DFT (PBEsol) gives tetragonal Ag$_{2}$CaBaTe$_{2}$F$_{2}$ (P4mm) a static k value of 17.

r2SCAN meta-GGA gives rhombohedral CaMgO$_{2}$ (R$\bar{3}$m) (ε$_{biax}$ = -0.8% in the (0001) plane) a static k value of 12.

DFT-LDA gives cubic Cd$_{3}$MgS$_{4}$ (P$\bar{4}$3m) a static k value of 9.

r2SCAN+D3(BJ) gives rhombohedral lanthanum scandate (LaScO$_{3}$) (R$\bar{3}$) a static k value of 22. Experiment gives LaScO3 (Pnma) a static permittivity of 30 (298 K).

DFT (PBEsol) predicts that orthorhombic MgCu$_{2}$SiS$_{2}$Te$_{2}$ (Fmm2) (remark: doubtful) has a static k value of 12.

DFT (PBEsol) gives trigonal BiSrPO$_{6}$ (P312) a static k value of 13.

DFT (PBEsol) predicts that rhombohedral Sn$_{2}$LiNaF$_{6}$ (R3) has a static k value of 9.

DFT (PBEsol) gives orthorhombic Cu$_{2}$MgSiSe$_{4}$ (Pmn2$_{1}$) (shear strain of +4.5% between the [010] and [100] directions) (remark: doubtful) a static k value of 10.

r2SCAN meta-GGA predicts that scheelite-type ScVO4 (I41/a) (+1.5% biaxial strain in the (001) plane) has a static k value of 24.

DFT (PBEsol) gives orthorhombic MgFr$_{2}$Te$_{2}$ (Ibam) a static k value of 9.

DFT (PBEsol) gives tetragonal Ca$_{4}$RbKCs$_{2}$Sb$_{4}$ (I4mm) a static k value of 12.

DFT (PBEsol) gives B3As2Sb (Imm2) (remark: doubtful) a static k value of 11.

DFT (PBEsol) predicts that monoclinic In$_{2}$SSe$_{2}$ (Cm) (remark: doubtful) has a static k value of 13.

DFT (PBEsol) predicts that orthorhombic Zn$_{3}$HgTe$_{4}$ (Pmm2) (remark: doubtful) has a static k value of 14.

DFT (PBEsol) gives Fr2Rb3KH6 (Cm) a static k value of 10.

r2SCAN+D3(BJ) predicts that trigonal TiMgTeO$_{6}$ (P312) has a static k value of 16.

r2SCAN meta-GGA gives Li2InAlSe3S (P1) a static k value of 8.

r2SCAN meta-GGA gives trigonal RhAgCs$_{2}$Cl$_{6}$ (P$\bar{3}$m1) ((10$\bar{1}$0) in-plane biaxial strain of +2%, no out-of-plane cell relaxation) a static k value of 6.

DFT (PBEsol) predicts that Ag2InF5 (Immm) (remark: doubtful) has a static k value of 12.

DFT (PBEsol) predicts that Y6WO12 (R-3) (-3% biaxial strain in the (11-20) plane) has a static k value of 22.

r2SCAN meta-GGA predicts that rhombohedral zinc(II) selenide (ZnSe) (R3m) has a static k value of 9. Experiment gives ZnSe (F-43m) a static permittivity of 9.1 (clamped).

r2SCAN meta-GGA gives monoclinic BiLu$_{2}$PO$_{8}$ (C2) a static k value of 16.

r2SCAN meta-GGA predicts that cubic MgCaCs$_{2}$F$_{6}$ (Fm$\bar{3}$m) has a static k value of 7.

DFT (PBEsol) gives monoclinic MgSr$_{5}$Se$_{5}$S (Cm) a static k value of 17.

DFT-LDA gives cubic KRbBr$_{2}$ (Fm$\bar{3}$m) a static k value of 8.

r2SCAN+D4 gives rhombohedral AgCa$_{2}$LiF$_{6}$ (R3) a static k value of 9.

r2SCAN meta-GGA gives trigonal AlGa$_{5}$N$_{6}$ (P3m1) a static k value of 10.

DFT (PBEsol) predicts that tetragonal Ga$_{2}$Se$_{2}$Te (I4$_{1}$md) (uniaxial strain ε = +1% along [001]) has a static k value of 10.

r2SCAN+D3(BJ)-ATM predicts that Ca3Ga2O6 (I4/mmm) (at 6 GPa) has a static k value of 24.

r2SCAN meta-GGA predicts that tetragonal Li$_{2}$KRbSe$_{2}$ (P4mm) (ε$_{biax}$ = -3% in the (110) plane) has a static k value of 8.

r2SCAN meta-GGA predicts that cubic aluminum arsenide has a static k value of 10. When AlAs (F-43m) is measured, the static permittivity is 10.1 (zincblende, 300 K).

r2SCAN meta-GGA predicts that NaGaIn2I6 (R-3) (remark: doubtful) has a static k value of 17.